First-principles data

- GeO8SnZn4 in I-4m2, no. 119, aluminum on the zinc site (AlZn), 1 out of 8: DFT (PBEsol) energy of substitution -3.11 eV